Computed values

fluorinated wurtzite ZnO(10-10), with 11.9 F per nm², ligand transfer F* + MoO2Cl2 → Cl* + MoO2FCl, which hands Cl to a top Zn atom (originally bonded to 4 F and 1 O), 1.34 nm² cell
functional: transition-state theory on rev-vdW-DF2//r2SCAN+rVV10
remark: r2SCAN+rVV10 missed its lab check on barriers; a lower path may exist; other bonds change too; the surface is metastable, as it has a lower form
log10 of the rate of crossing the barrier in s⁻¹ (from the gas at 1 Torr, per free site, 150 °C): 1.9
log10 of the rate of crossing the barrier in s⁻¹ (from the gas at 1 Torr, per free site, 250 °C): 1.5
log10 of the rate of crossing the barrier in s⁻¹ (from the gas at 1 Torr, per free site, 350 °C): 1.4
log10 of the rate constant of crossing the barrier in s⁻¹ (from the adsorbed state, 150 °C): 8.0
log10 of the rate constant of crossing the barrier in s⁻¹ (from the adsorbed state, 250 °C): 9.0
log10 of the rate constant of crossing the barrier in s⁻¹ (from the adsorbed state, 350 °C): 9.7

Si(111), with one Br on each top Si atom, etch step (*Si)3SiBr + HCl(g) → (*Si)2SiBrCl + *SiH (HCl breaking the Si-Si back bond), 1.15 nm² cell
functional: transition-state theory on HSE06-D3(BJ)//r2SCAN+rVV10
remark: r2SCAN+rVV10 missed its lab check on barriers
log10 of the rate of crossing the barrier in s⁻¹ (from the gas at 1 Torr, per free site, 25 °C): -56.9
log10 of the rate of crossing the barrier in s⁻¹ (from the gas at 1 Torr, per free site, 250 °C): -31.6
log10 of the rate of crossing the barrier in s⁻¹ (from the gas at 1 Torr, per free site, 600 °C): -18.0
log10 of the rate constant of crossing the barrier in s⁻¹ (from the adsorbed state, 25 °C): -51.2
log10 of the rate constant of crossing the barrier in s⁻¹ (from the adsorbed state, 250 °C): -24.9

H-Ge(111) surface with each top Ge atom singly terminated, etch step (*Ge)GeHCl2 + HCl(g) → *GeH + GeHCl3(g) (HCl breaking the last Ge-Ge back bond), supercell cross-section 1.25 nm²
functional: transition-state theory on rev-vdW-DF2//r2SCAN+rVV10
remark: r2SCAN+rVV10 missed its lab check on barriers; a lower path may exist
log10 of the rate of crossing the barrier in s⁻¹ (from the gas at 1 Torr, per free site, 25 °C): -23.1
log10 of the rate of crossing the barrier in s⁻¹ (from the gas at 1 Torr, per free site, 250 °C): -11.9
log10 of the rate of crossing the barrier in s⁻¹ (from the gas at 1 Torr, per free site, 600 °C): -5.9
log10 of the rate constant of crossing the barrier in s⁻¹ (from the adsorbed state, 25 °C): -18.3
log10 of the rate constant of crossing the barrier in s⁻¹ (from the adsorbed state, 250 °C): -5.8

hydroxylated α-cristobalite SiO₂(101) (single silanols, 4.9 OH/nm²), reaction O-Ta(NtBu)(NEtMe)2* + H2O → O-Ta(NtBu)(NEtMe)(OH)* + HNEtMe (co-reactant's ligand exchange; following O-H* + Ta(NtBu)(NEtMe)3 → O-Ta(NtBu)(NEtMe)2* + HNEtMe; the grafted Ta is bonded to one O of the surface), slab area 1.63 nm² per cell
functional: transition-state theory on rev-vdW-DF2//r2SCAN+rVV10
remark: r2SCAN+rVV10 missed its lab check on barriers; a higher saddle may lie on the way; a lower path may exist; the products lie above the transition state; the reference surface relaxed to a lower form
log10 of the rate of crossing the barrier in s⁻¹ (from the gas at 1 Torr, per free site, 100 °C): 3.0
log10 of the rate of crossing the barrier in s⁻¹ (from the gas at 1 Torr, per free site, 200 °C): 2.5
log10 of the rate of crossing the barrier in s⁻¹ (from the gas at 1 Torr, per free site, 300 °C): 2.2
log10 of the rate of crossing the barrier in s⁻¹ (from the gas at 1 Torr, per free site, 400 °C): 1.9
log10 of the rate constant of crossing the barrier in s⁻¹ (from the adsorbed state, 100 °C): 5.7
log10 of the rate constant of crossing the barrier in s⁻¹ (from the adsorbed state, 200 °C): 6.9

hydroxylated m-HfO₂(1̄11) (2.3 terminal OH nm⁻², 2.3 bridging OH nm⁻²), reaction O-H* + SiBr4 → O-SiBr3* + HBr (first ligand exchange), slab area 1.31 nm² per cell
functional: transition-state theory on r2SCAN+rVV10
remark: this method missed its lab check on barriers; a higher saddle may lie on the way; a lower path may exist
log10 of the rate of crossing the barrier in s⁻¹ (from the gas at 1 Torr, per free site, 400 °C): 2.2
log10 of the rate constant of crossing the barrier in s⁻¹ (from the adsorbed state, 100 °C): -5.1
log10 of the rate constant of crossing the barrier in s⁻¹ (from the adsorbed state, 200 °C): -1.2
log10 of the rate constant of crossing the barrier in s⁻¹ (from the adsorbed state, 300 °C): 1.4
log10 of the rate constant of crossing the barrier in s⁻¹ (from the adsorbed state, 400 °C): 3.2

H-covered 3C-SiC(001)-2×1, reaction SiH4(g) + H* → SiH3* + H2(g) (exchange with a surface group; the molecule's Si atom gives one of its own H atoms to the leaving group, and takes the surface's) at a surface Si atom, 1.52 nm² cell
functional: transition-state theory on RPBE//r2SCAN+rVV10
remark: not checked against measurements
log10 of the rate of crossing the barrier in s⁻¹ (from the gas at 1 Torr, per free site, 1100 °C): -2.9
log10 of the rate of crossing the barrier in s⁻¹ (from the gas at 1 Torr, per free site, 1350 °C): -1.4
log10 of the rate of crossing the barrier in s⁻¹ (from the gas at 1 Torr, per free site, 1600 °C): -0.3

bare InAs(110) surface, reaction Si2H6(g) → SiH3* + SiH3* (dissociative adsorption; SiH3 goes to the In atom and SiH3 to the As atom) at two bonded surface atoms (bare In and bare As), periodic surface cell, 1.57 nm²
functional: transition-state theory on r2SCAN+rVV10
remark: this method missed its lab check on barriers
log10 of the rate of crossing the barrier in s⁻¹ (from the gas at 1 Torr, per free site, 400 °C): -5.0
log10 of the rate of crossing the barrier in s⁻¹ (from the gas at 1 Torr, per free site, 550 °C): -3.7
log10 of the rate of crossing the barrier in s⁻¹ (from the gas at 1 Torr, per free site, 700 °C): -2.7
log10 of the rate constant of crossing the barrier in s⁻¹ (from the adsorbed state, 400 °C): 1.6
log10 of the rate constant of crossing the barrier in s⁻¹ (from the adsorbed state, 550 °C): 3.5
log10 of the rate constant of crossing the barrier in s⁻¹ (from the adsorbed state, 700 °C): 4.9

GaN(101̄0) with each surface Ga terminated by one F and each surface N by one H, etch step *NH + HI(g) → I (on 1 Ga) + *NH-H (HI splitting its H-I bond), supercell cross-section 0.99 nm²
functional: transition-state theory on HSE06-D3(BJ)//r2SCAN+rVV10
remark: not checked against measurements
log10 of the rate of crossing the barrier in s⁻¹ (from the gas at 1 Torr, per free site, 25 °C): -23.2
log10 of the rate of crossing the barrier in s⁻¹ (from the gas at 1 Torr, per free site, 250 °C): -12.2
log10 of the rate of crossing the barrier in s⁻¹ (from the gas at 1 Torr, per free site, 600 °C): -6.3
log10 of the rate constant of crossing the barrier in s⁻¹ (from the adsorbed state, 25 °C): -22.1
log10 of the rate constant of crossing the barrier in s⁻¹ (from the adsorbed state, 250 °C): -7.6
log10 of the rate constant of crossing the barrier in s⁻¹ (from the adsorbed state, 600 °C): 0.1

β-Si₃N₄(0001) with 6.0 × 10¹⁴ NH₂/cm² and 6.0 × 10¹⁴ NH/cm², etch step (*N)SiF3 + CHF3(g) → *N(CHF2) + SiF4(g) (CHF3 breaking the last Si-N back bond; once the site has reacted with 2 HF), supercell cross-section 1.50 nm²
functional: transition-state theory on RPBE//r2SCAN+rVV10
remark: r2SCAN+rVV10 missed its lab check on barriers
log10 of the rate of crossing the barrier in s⁻¹ (from the gas at 1 Torr, per free site, 25 °C): -62.9
log10 of the rate of crossing the barrier in s⁻¹ (from the gas at 1 Torr, per free site, 250 °C): -35.6
log10 of the rate of crossing the barrier in s⁻¹ (from the gas at 1 Torr, per free site, 600 °C): -20.9

hydroxylated α-Al₂O₃(0001) (15.3 bridging OH nm⁻²), reaction O-H* + SiF4 → O-SiF3* + HF (first ligand exchange), slab area 1.37 nm² per cell
functional: transition-state theory on HSE06-D3(BJ)//r2SCAN+rVV10
remark: r2SCAN+rVV10 missed its lab check on barriers; a lower path may exist; the products lie above the transition state
log10 of the rate of crossing the barrier in s⁻¹ (from the gas at 1 Torr, per free site, 400 °C): 4.5
log10 of the rate constant of crossing the barrier in s⁻¹ (from the adsorbed state, 100 °C): 8.4
log10 of the rate constant of crossing the barrier in s⁻¹ (from the adsorbed state, 200 °C): 9.3
log10 of the rate constant of crossing the barrier in s⁻¹ (from the adsorbed state, 300 °C): 9.9
log10 of the rate constant of crossing the barrier in s⁻¹ (from the adsorbed state, 400 °C): 10.4

otherwise uncovered (110) surface of GaAs, reaction PH3(g) + Cl* → PH2* + HCl(g) (exchange with a surface group; the molecule's H atom bonds to the surface group's Cl atom, and the rest of the molecule stays on the surface) at a surface Ga atom, co-adsorbed H on an adjacent As, slab supercell with 1.35 nm² surface area per side
functional: transition-state theory on r2SCAN+rVV10
remark: not checked against measurements; a lower path may exist; the barrier may be largely the molecule's release from another site; the products lie above the transition state
log10 of the rate of crossing the barrier in s⁻¹ (from the gas at 1 Torr, per free site, 400 °C): -2.6
log10 of the rate of crossing the barrier in s⁻¹ (from the gas at 1 Torr, per free site, 550 °C): -1.7
log10 of the rate of crossing the barrier in s⁻¹ (from the gas at 1 Torr, per free site, 700 °C): -1.0
log10 of the rate constant of crossing the barrier in s⁻¹ (from the adsorbed state, 400 °C): 0.5
log10 of the rate constant of crossing the barrier in s⁻¹ (from the adsorbed state, 550 °C): 2.8
log10 of the rate constant of crossing the barrier in s⁻¹ (from the adsorbed state, 700 °C): 4.3

bare tetragonal SrTiO3(001), SrO-ended, etch step CF4(g) → CF3 (on 1 O and 1 Sr) + F (on 4 Sr and 1 Ti), with the surface's Ti-O, Sr-O and Sr-O parted (CF4 breaking its C-F bond), 1.21 nm² cell
functional: transition-state theory on rev-vdW-DF2//r2SCAN+rVV10
remark: not checked against measurements
log10 of the rate of crossing the barrier in s⁻¹ (from the gas at 1 Torr, per free site, 25 °C): -18.5
log10 of the rate of crossing the barrier in s⁻¹ (from the gas at 1 Torr, per free site, 250 °C): -9.5
log10 of the rate of crossing the barrier in s⁻¹ (from the gas at 1 Torr, per free site, 600 °C): -4.5
log10 of the rate constant of crossing the barrier in s⁻¹ (from the adsorbed state, 25 °C): -11.2
log10 of the rate constant of crossing the barrier in s⁻¹ (from the adsorbed state, 250 °C): -1.2

otherwise uncovered (101̄0) surface of InN, reaction H2O(g) + H* → OH* + H2(g) (exchange with a surface group; the molecule's H atom bonds to the surface group's H atom, and the rest of the molecule stays on the surface) at a surface In atom, periodic surface cell, 1.61 nm²
functional: transition-state theory on HSE06-D3(BJ)//r2SCAN+rVV10
remark: not checked against measurements
log10 of the rate of crossing the barrier in s⁻¹ (from the gas at 1 Torr, per free site, 400 °C): 2.1
log10 of the rate of crossing the barrier in s⁻¹ (from the gas at 1 Torr, per free site, 550 °C): 2.3
log10 of the rate of crossing the barrier in s⁻¹ (from the gas at 1 Torr, per free site, 700 °C): 2.5
log10 of the rate constant of crossing the barrier in s⁻¹ (from the adsorbed state, 400 °C): 6.3
log10 of the rate constant of crossing the barrier in s⁻¹ (from the adsorbed state, 550 °C): 7.5
log10 of the rate constant of crossing the barrier in s⁻¹ (from the adsorbed state, 700 °C): 8.4

hydrogen-terminated Ge(001)-2×1 surface, reaction GeCl2(g) + H* → GeHCl2* (insertion in a surface bond) at a surface Sn atom next to Ge, periodic surface cell, 2.56 nm²
functional: transition-state theory on ωB97M-V//r2SCAN+rVV10 with a CCSD(T) cluster correction
remark: not checked against measurements
log10 of the rate of crossing the barrier in s⁻¹ (from the gas at 1 Torr, per free site, 300 °C): -2.6
log10 of the rate of crossing the barrier in s⁻¹ (from the gas at 1 Torr, per free site, 400 °C): -2.0
log10 of the rate of crossing the barrier in s⁻¹ (from the gas at 1 Torr, per free site, 500 °C): -1.5
log10 of the rate constant of crossing the barrier in s⁻¹ (from the adsorbed state, 300 °C): 3.1
log10 of the rate constant of crossing the barrier in s⁻¹ (from the adsorbed state, 400 °C): 4.5
log10 of the rate constant of crossing the barrier in s⁻¹ (from the adsorbed state, 500 °C): 5.6

LaF3(0001), ligand transfer F* + SnCl4 → Cl* + SnFCl3, which hands Cl to a top La atom (originally bonded to 9 F), 1.33 nm² cell
functional: transition-state theory on r2SCAN+rVV10
remark: this method missed its lab check on barriers; a lower path may exist; the products lie above the transition state
log10 of the rate of crossing the barrier in s⁻¹ (from the gas at 1 Torr, per free site, 250 °C): 2.7
log10 of the rate of crossing the barrier in s⁻¹ (from the gas at 1 Torr, per free site, 350 °C): 2.3
log10 of the rate constant of crossing the barrier in s⁻¹ (from the adsorbed state, 150 °C): 1.0
log10 of the rate constant of crossing the barrier in s⁻¹ (from the adsorbed state, 250 °C): 3.1
log10 of the rate constant of crossing the barrier in s⁻¹ (from the adsorbed state, 350 °C): 4.5

(2×1) Si₀.₅Ge₀.₅(100) with one chlorine atom chemisorbed on each atom of the surface dimers, etch step (*Ge)(*Si)GeCl2 + HCl(g) → (*Ge)GeCl3 + *SiH (HCl breaking the Ge-Si back bond; once the site has reacted with 1 HCl), reactive Ge, pre-reaction bond lengths Cl 2.17, Cl 2.18, Si 2.41, Ge 2.45 Å, 2.41 Å bond broken, 1.22 nm² supercell
functional: transition-state theory on HSE06-D3(BJ)//r2SCAN+rVV10 with a ωB97M-V cluster correction
remark: r2SCAN+rVV10 missed its lab check on barriers; a lower path may exist; includes the strain of a crowded layer; one random arrangement of the alloy
log10 of the rate of crossing the barrier in s⁻¹ (from the gas at 1 Torr, per free site, 25 °C): -31.8
log10 of the rate of crossing the barrier in s⁻¹ (from the gas at 1 Torr, per free site, 250 °C): -17.1
log10 of the rate of crossing the barrier in s⁻¹ (from the gas at 1 Torr, per free site, 600 °C): -9.1
log10 of the rate constant of crossing the barrier in s⁻¹ (from the adsorbed state, 25 °C): -25.4
log10 of the rate constant of crossing the barrier in s⁻¹ (from the adsorbed state, 250 °C): -9.7

adsorbate-free zinc-blende ZnS(110) surface, etch step *Zn + *SH + HCl(g) → *Zn-Cl + H2S(g) (HCl turning SH into H2S; once the site has reacted with 1 HCl), 1.22 nm^2 surface supercell
functional: transition-state theory on ωB97M-V//r2SCAN+rVV10
remark: not checked against measurements; a barrierless path may exist
log10 of the rate of crossing the barrier in s⁻¹ (from the gas at 1 Torr, per free site, 25 °C): -3.3
log10 of the rate of crossing the barrier in s⁻¹ (from the gas at 1 Torr, per free site, 250 °C): -1.0
log10 of the rate of crossing the barrier in s⁻¹ (from the gas at 1 Torr, per free site, 600 °C): 0.3
log10 of the rate constant of crossing the barrier in s⁻¹ (from the adsorbed state, 25 °C): -2.3
log10 of the rate constant of crossing the barrier in s⁻¹ (from the adsorbed state, 250 °C): 3.8
log10 of the rate constant of crossing the barrier in s⁻¹ (from the adsorbed state, 600 °C): 7.1

bare GaSb(110) surface, reaction Sb(CH3)3(g) → Sb(CH3)2* + CH3* (dissociative adsorption; Sb(CH3)2 goes to the Sb atom and CH3 to the Ga atom) at two bonded surface atoms (bare Ga and bare Sb), periodic surface cell, 1.58 nm²
functional: transition-state theory on rev-vdW-DF2//r2SCAN+rVV10
remark: r2SCAN+rVV10 missed its lab check on barriers; a higher saddle may lie on the way
log10 of the rate of crossing the barrier in s⁻¹ (from the gas at 1 Torr, per free site, 400 °C): -5.9
log10 of the rate of crossing the barrier in s⁻¹ (from the gas at 1 Torr, per free site, 550 °C): -4.6
log10 of the rate of crossing the barrier in s⁻¹ (from the gas at 1 Torr, per free site, 700 °C): -3.6
log10 of the rate constant of crossing the barrier in s⁻¹ (from the adsorbed state, 400 °C): 0.7
log10 of the rate constant of crossing the barrier in s⁻¹ (from the adsorbed state, 550 °C): 3.0
log10 of the rate constant of crossing the barrier in s⁻¹ (from the adsorbed state, 700 °C): 4.6